Simulation summary

Calculations on C at a vacancy trap on the N sublattice of Ta₄N₅ (I4/m) (energetically most favorable N site, C adjacent to 5 Ta) with DFT (r2SCAN) yield a shortest C-Ta interatomic distance of 2.08 Å and an off-centre distance of carbon from the closest ideal nitrogen site (vacated) of 0.08 Å.